When substitutional H on the N site (H_N) in orthorhombic Ta3N5 (occupying 8f with 3 Ta neighbours at an average 2.01 Å) is calculated with DD-RSH-CAM, the shortest H–Ta separation, defect charge +2 is 2.10 Å and the H dopant offset from the lattice site at q = +2 is 0.10 Å.